DFT results

Formula	Symmetry	System	Method	Remark	Result
gas-phase reaction AlMe3 → AlMe2 + Me	-	-	a collision-limit estimate on CCSD(T)//PBE0-D3(BJ)	not checked against measurements	log10 of an upper bound on the high-pressure rate constant in s⁻¹ (200 °C) -20.0; log10 of an upper bound on the high-pressure rate constant in s⁻¹ (300 °C) -13.3; log10 of an upper bound on the high-pressure rate constant in s⁻¹ (400 °C) -8.7
initially bare Cu(110), after adsorbing 8.4 N per nm²	-	reaction N(g) → N(surface), 0.72 nm² cell	rev-vdW-DF2//r2SCAN+rVV10	r2SCAN+rVV10 missed its lab check; a rebuilt layer, which a real surface needn't reach	mean reaction energy (from zero up to this coverage) -4.56 eV
free pair of neutral tungsten and gold atoms	-	lowest electronic state found, unrestricted calculation	scalar-relativistic r2SCAN	-	expectation value of S² (0.45 Å apart) 0.75; expectation value of S² (0.5 Å apart) 3.76; expectation value of S² (0.6 Å apart) 3.76; expectation value of S² (0.7 Å apart) 8.76; expectation value of S² (0.8 Å apart) 8.76; expectation value of S² (0.9 Å apart) 8.76
gas-phase dissociative electron attachment e⁻ + FeCp(SiH3)(CO) → FeCp(CO) + SiH3⁻	-	-	B2GP-PLYP-D3(BJ)//ωB97X-D3(BJ)	not checked against measurements; spin-contaminated	thermochemical threshold energy at 0 K 1.37 eV
decomposition of adsorbed Al(acac) to adsorbed Al and adsorbed acac on the (111) surface of iridium	-	acac: acetylacetonate	optB88-vdW//rev-vdW-DF2	the same calculation in rev-vdW-DF2 missed its lab check; DFT didn't follow the whole path	activation barrier from the adsorbed reactant 2.15 eV
HNEt2 adsorbed on α-quartz SiO2(0001) with 9.7 geminal silanols per nm²	-	coverage 0.70 per nm², intact	r2SCAN+rVV10	this method missed its lab check; at best metastable, as a reacted form is lower in r2SCAN+rVV10	adsorption energy (negative if bound) -0.83 eV
cubic NbC	Fm-3m, no. 225	Ru_{i} diffusion	r2SCAN meta-GGA	-	Bader charge of Ru (at the transition state) -0.04 e; magnetic moment of Ru (at the transition state) 0.0 μB; relaxation volume (at the transition state) 22.7 Å³; shortest Ru-C distance (at the transition state) 1.93 Å; shortest Ru-Nb distance (at the transition state) 2.10 Å
gaseous MoCl5(NHMe2)	-	name: pentachloro(dimethylamine)molybdenum	ωB97X-D3(BJ)	-	Hirshfeld charge on the Mo atom 0.65 e; least positive Hirshfeld charge on one Cl atom -0.20 e; most positive Hirshfeld charge on one Cl atom -0.08 e; Hirshfeld charge on the dimethylamine ligand 0.19 e; Hirshfeld spin population on the Mo atom 0.81; lowest Hirshfeld spin population on one Cl atom -0.01
gaseous CuI	-	name: copper monoiodide	binary-encounter-Bethe (BEB) theory on Hartree-Fock orbitals with an ωB97M-V threshold	not checked against measurements; its ionization threshold is unsure; Hartree-Fock's electronic state may differ from DFT's	peak total electron-impact ionization cross section 9.21 Å²; electron energy at the peak of the ionization cross section 59 eV
hexagonal InN	P63mc, no. 186	Na_i at the I2 fault lying in the (0001) plane, net charge +1 e	HSE06 on r2SCAN geometries	not checked against measurements	segregation energy (on the lowest site in the fault, negative if bound, from the side of the polar fault on which the guest's energy is lower) 0.242 eV; segregation energy (on the lowest site near the fault, negative if bound, from the side of the polar fault on which the guest's energy is lower) -0.008 eV
Al2O3 (amorphous, 7.2 surface OH per nm²)	-	surface O atom (bonded to 2 Al; accepting an H bond from N; 2.4 Å below the adsorbate-free surface's top heavy atom) beside reacted Mo(NMe2)4 (turned into C8H25MoN4 (with H from the slab, on O)), adsorbed at a surface density of 0.90 × 10¹⁴ per cm²	r2SCAN ΔSCF on r2SCAN+rVV10 geometries	its lab check passed, but had no case like this; one small patch, and a learned potential made the glass; the surface is metastable, as it has a lower form; other products may be lower	core-level O 1s binding energy (from the vacuum level of the adsorbate-free surface, calibrated to one measured line) 535.33 eV; core-level O 1s binding-energy shift (relative to the substrate's own line) -0.70 eV; initial-state part of the O 1s shift (relative to the substrate's own line) -0.43 eV; final-state (screening) part of the O 1s shift (relative to the substrate's own line) -0.27 eV
a-InGaZnO4 (cooling rate 3 K/ps)	-	O atom (bonded to 1 In, 1 Ga and 2 Zn; 2.52 Å from the defect) at an O vacancy (charge +2; the missing O was bonded to 2 Ga and 2 Zn; nearest metals Ga at 2.1 Å, Zn at 2.2 Å, Zn at 2.3 Å, Ga at 2.3 Å and In at 3.4 Å)	r2SCAN meta-GGA	such values missed their lab check; a learned potential made the glass	quadrupole coupling C_Q of ¹⁷O 1.08 MHz; field-gradient asymmetry η 0.35
a-HfO2 with an OH site density of 6.7 sites/nm²	-	reaction Hf(NMe2)4 → HfC8H24N4(H)* (in which the surface's O-H bond parts, with what it took from the surface in brackets; Hf(NMe2)4 = tetrakis(dimethylamido)hafnium) at a full inhibitor layer of pyrrole (bound by pyrrole + OH* → C4H4N* + H2O; 3.3 per nm²), 1.19 nm² surface unit cell	ωB97M-V//r2SCAN+rVV10	not checked against measurements; from a constrained structure, not a true saddle; one patch of a glass that a learned potential made; the top may be a constrained point on the way into the layer	transition-state energy (relative to the separated reactants) -0.81 eV; shift of the transition-state energy by the inhibitor (inhibited less uninhibited surface, each at its best site) 1.84 eV
amorphous In-Ga-Zn-O (In:Ga:Zn = 4:2:3)	-	In atom (with a share of the trapped electrons; neighbours O at 2.18, 2.19, 2.20 and 2.30 Å; nearest metal In at 3.03 Å; 1.41 Å from the defect) at an O vacancy holding one H (charge -1; as H on metal; the missing O was bonded to 1 In, 1 Ga and 2 Zn; nearest metals In at 1.4 Å, In at 2.1 Å, In at 2.1 Å, Zn at 3.0 Å and Ga at 3.4 Å)	r2SCAN meta-GGA	not checked against measurements; a learned potential made the glass; metals trap two of the electrons, and in HSE06 such forms are almost never as stable as charge +1; without the cell's charged background, about 0.2 eV higher per unit of positive charge; with the core hole its sign may differ	initial-state In 1s binding-energy shift (relative to its element's mean in the defect-free film) 0.22 eV; initial-state In 1s binding-energy shift (relative to the same atom without the defect) 0.41 eV
Ru(C2H5)(CO)(a) → Ru(C2H5)(a) + CO(a) on the ruthenium (0001) surface	-	-	rev-vdW-DF2	this method puts whole depositions too far uphill	reaction energy (each species adsorbed separately) -0.07 eV
beta-Ga2O3	C2/m	interstitial B, in the growth that favours it most, with chemical potentials relative to the elements of -1.44 eV for B	r2SCAN with HSE06 band edges + a hydrogenic model with r2SCAN's band mass	a lower state may be missing; not checked against measurements	formation energy with Fermi level at valence band top (charge 0) 4.66 eV